DFT results

transition-state theory on r²SCAN+rVV10 with PBEsol's prefactor run on isolated Sn atom adsorbed at the B-type ledge of Ru(0001) (triangular microfacet geometry) (remark: this method missed its lab check on barriers; the program warned about an electronic state; the slab's magnetism may be an artefact; the prefactor is assumed, and may be tenfold off) finished: interlayer mass-transport rate per path, exchange mechanism, downward, at 25 °C = 3.2 s⁻¹, interlayer mass-transport rate per path, exchange mechanism, downward, at 100 °C = 700 s⁻¹, interlayer mass-transport rate per path, exchange mechanism, downward, at 250 °C = 330000 s⁻¹, interlayer mass-transport rate per path, exchange mechanism, downward, at 400 °C = 9.9e+06 s⁻¹